Computed values

Nb3Ti2N5 [C2/m] by DFT (PBEsol) → E_f -1.5 eV atom⁻¹
MnAu8Cu2 [C2/m], (110) surface, 7.7 Å film by BEEF-vdW → vacuum work function 5.0 eV
SrCo2Zn3 [P6/mmm], neutral Sr vacancy, 36-atom cell, from the pure elements by PET-OMat-S (machine-learned potential) → energy of formation 2.3 eV
ordered SrSbO2Br0.5Cl0.5 [Pm] by LAK (remark: doubtful: it includes the strain energy of another functional's geometry) → E_f -2.3 eV atom⁻¹
half-Heusler NiErSb by r2SCAN meta-GGA → electronic density of states near the Fermi level (within about 0.4 eV) 1.347 states/eV per atom, spin polarization ratio near the Fermi energy -95.83 %, maximum site-projected spin moment 2.946 Bohr magnetons
Zr4Fe2Pt2Sb3As [C2] by MACE-MPA-0 (machine-learned potential) → mixing enthalpy with respect to I-42d Zr2FePtSb2 and I-42d Zr2FePtAs2 10.99 meV atom⁻¹
InBiAg2S4 [Pmn2_1], Sn_In defect, sublattice concentration 1/4 by HSE06 hybrid DFT (remark: doubtful: it includes the strain energy of another functional's geometry) → substitution energy 1.4 eV
half-Heusler PtTiGe [F-43m], Mg_Ti defect, sublattice concentration 1/8 by MACE-MPA-0 (machine-learned potential) → substitution energy 1.1 eV
TlPbBr3 [Cmcm], (100) surface, 8.7 Å film by r2SCAN meta-GGA → EA 3.0 eV
Zn6Ca5Sr [Cmmm] by rev-vdW-DF2 → calculated E_gap 0.0 eV
Ba5Sb4 (001) surface [Cmce], thickness t = 18.0 Å by HSE06 hybrid DFT → calculated E_gap 1.1 eV
GaZr3HfSi [C2] by DFT (PBEsol) → bulk modulus B 127 GPa